DFT results

crystal & space group & case & theory & remark & result \\
\hline
sphalerite-structure AlN:(Mg,Sn) with 8.33 at.% Mg and 8.33 at.% Sn relative to all cations & - & zero external stress, random alloy modelled by one Al40Mg4Sn4N48 SQS & r2SCAN+rVV10 & - & Q_Bader(Al), mean 2.49 e; Q_Bader(Sn), mean 1.99 e; Q_Bader(Mg), mean 1.69 e; Q_Bader(N), mean -2.38 e \\
clean Ag(111) & - & ordered monolayer of the thiol C11H25NS (R-SH → RS* + ½ H2, R = 11-aminoundecyl), surface density 4.63 molecules per nm², 1 in each cell & r2SCAN+rVV10 on rev-vdW-DF2 geometries & not checked against measurements & substrate work function before coating 4.53 eV \\
non-crystalline Hf2Si2O5N2 & - & reaction Hf-O + HBr → Hf-Br + H-O of one molecule with one Hf-O bond, at one 2.02 Å bond picked for a low transition state, with the attacked Hf bonded to 3 O and 2 N, and the leaving O to 1 Si and 1 Hf at an angle of 104° to the bond & rev-vdW-DF2 on r2SCAN+rVV10 geometries & not checked against measurements; a learned potential made the glass; the search is unsure in glasses with a metal & reactant complex energy with respect to the isolated molecule and the empty glass 0.54 eV \\
monoclinic zirconium oxide & P21/c, monoclinic & (H(i) + Sc(Zr)) complex, charge -1, spin 1/2, about C1 symmetry, nucleus: O with 4 Zr at 2.14 to 2.29 Å, 2.21 Å from the atom with the most spin & DD-PBE0 on HSE06 geometries & this charge is never the stable one & isotropic hyperfine interaction with the oxygen-17 nucleus 0.91 MHz; ¹⁷O anisotropic HFCC A_aniso (A∥ = A_iso + 2A_aniso) -6.16 MHz; electric quadrupole interaction constant eQV_zz/h of O-17 -0.44 MHz; Voronoi spin population of the atom 0.066 electrons \\
protonolysis reaction SiH3CH3(g) + H2(g) → SiH4(g) + CH4(g) & - & - & PBE0-D3(BJ)//ωB97X-D3(BJ) & - & ΔH_rxn at 298 K -16.8 kJ mol⁻¹ \\
alpha-Al2O3 & R-3c & Ga on Al's site next to a vacancy of Al, charge 0, spin 3/2, about C1 symmetry, nucleus: O with 4 Al at 1.86 to 2.07 Å, 4.82 Å from the atom with the most spin & PBEsol on HSE06 geometries & a state with opposed spins is lower; the ground state is unsure & isotropic hyperfine interaction with the oxygen-17 nucleus -7.88 MHz; ¹⁷O anisotropic HFCC A_aniso (A∥ = A_iso + 2A_aniso) -8.27 MHz; electric quadrupole interaction constant eQV_zz/h of O-17 3.25 MHz; Voronoi spin population of the atom 0.151 electrons \\
Si & Fd-3m & interstitial Mg at the perfect screw dislocation, Burgers vector 1/2⟨110⟩, line along ⟨110⟩, core structure: glide set, reconstructed with a double period, one defect per 15.4 Å of line & dielectric-dependent r2SCAN hybrid on r2SCAN geometries & the same calculation in r2SCAN missed its lab check; the clean core has a lower form, which was corrected for; an electronic state is unsure & Eb to the dislocation (Eb > 0 attractive), EF at midgap, q_core = +1, q_bulk = +2 1.18 eV \\
amorphous oxide of Ga and Zn in the atomic ratio 1:2 & - & Zn atom (bonded to 4 O; 3.05 Å from the defect) at an O vacancy (charge 0; the missing O was bonded to 4 Zn; nearest metals Zn at 1.7 Å, Zn at 1.8 Å, Zn at 2.0 Å, Zn at 3.1 Å and Zn at 3.3 Å) & LAK on r2SCAN geometries & such values missed their lab check; a learned potential made the glass & ⁶⁷Zn quadrupole coupling C_Q (eQV_zz/h) 18.8 MHz \\
SiC (silicon carbide) & P63mc, hexagonal & interstitial lithium at the basal 90° Shockley partial with an silicon core, 4H polytype, Burgers vector 1/3⟨1-100⟩, line along ⟨11-20⟩, glide plane (0001), core structure: glide set, with the single-period reconstruction, one defect per 12.3 Å of line & r²SCAN & this method missed its lab check in Si; the clean core has a lower form, which was corrected for & defect–dislocation binding energy at EF = EV + 0.51 eV, positive for attraction 0.36 eV; defect–dislocation binding energy at EF = EV + 2.07 eV, positive for attraction 0.43 eV \\
baddeleyite-type hafnium dioxide & - & (H(i) + Sc(Hf)) complex, charge -1, spin 1/2, about C1 symmetry, nucleus: O with 1 H at 0.99 Å, 1 Sc at 2.12 Å and 2 Hf at 2.19 to 2.21 Å, 2.19 Å from the atom with the most spin & HSE & this charge is never the stable one & isotropic hyperfine interaction with the oxygen-17 nucleus -36.4 MHz; ¹⁷O anisotropic HFCC A_aniso (A∥ = A_iso + 2A_aniso) -9.40 MHz; electric quadrupole interaction constant eQV_zz/h of O-17 -5.99 MHz; nuclear quadrupole coupling asymmetry η 0.19; Voronoi spin population of the atom 0.053 electrons; Ns↑ − Ns↓ in the atom's PAW sphere 0.004 electrons \\
aqueous oxidation of the Si-Si bond of SiH2-SiH2 in the ring SiH2(SiH2)5 (a cluster model of amorphous silicon) by H2O2 & - & 3 additional explicit water molecules, 1 M etchant, stepwise oxidation & PBE0-D3(BJ)/SMD//B3LYP-D4 & this method missed its lab check; in ωB97M-V/SMD it lies below a neighboring minimum, so is no barrier from that side & Gibbs energy change at 25 °C on going from the separated reactants to transition state 1 (Si-O formation accompanied by 2 H transfers) 97.2 kJ mol⁻¹ \\
reaction CH3OH* → CH3* + OH* on Mo(110) precovered with 1.1 PhMe per nm² & - & in-plane cell area 1.75 nm² & r2SCAN+rVV10//rev-vdW-DF2 & the same calculation in rev-vdW-DF2 missed its lab check on clean surfaces' barriers; any barrier to entering the layer is left out & TS energy vs. gas-phase reactant 0.05 eV \\
reaction Ru(C6H6)(tmm)* → Ru(cyclo[CCHCHCHCHCH])(tmm)* + H* on Ru(0001) precovered with 10.1 H per nm² & - & 1.59 nm² cell, tmm: trimethylenemethane & optB88-vdW//rev-vdW-DF2 & the same calculation in rev-vdW-DF2 missed its lab check on clean surfaces' barriers; the barrier may be too high, as the path starts above the reactants' lowest state; the search may have missed a lower arrangement of the layer & barrier height from the adsorbed reactant to the transition state 0.70 eV; ΔETS relative to the clean surface (gas-phase reference for both) 0.18 eV \\
bare Cu(111) & - & surface Cu atom (bonded to 9 Cu, and to Ru of the adsorbate; level with the adsorbate-free surface's top heavy atom) beside intact adsorbed RuCpEt(CO)2, coverage 1.14 per nm² & PBEsol ΔSCF on r2SCAN+rVV10 geometries & its lab check passed, but had no case like this & EB(Cu 2p3/2) (EF = 0, calibrated to one experimental line) 932.64 eV; Cu 2p3/2 relative binding energy (substrate line set to zero) -0.18 eV \\
ordered Hf0.5Zr0.5O2 & Pc, monoclinic & Si(Hf) defect, total spin moment of 0 μB in the 0 charge state and 1 μB in the -1 charge state, with a metastable structure in the 0 charge state & r²SCAN & such values missed their lab check & Franck–Condon shift dFC in charge state 0, from the geometry of charge state -1 1.95 eV; Huang–Rhys factor in charge state 0, starting from the geometry of charge state -1 44; effective mode energy in charge state 0, one-dimensional 0/-1 configuration coordinate 41 meV; effective mode energy in charge state -1, one-dimensional 0/-1 configuration coordinate 25 meV \\
GaP (gallium(III) phosphide) & - & Ir(Ga) defect, spin state with total moment 3 μB for defect charge -1 and 2 μB for defect charge -2 & HISS & the spin is unsure; this method missed its lab check & (2-/-) thermodynamic transition level above the valence band edge 2.14 eV; (2-/-) thermodynamic transition level below the conduction band edge 0.40 eV \\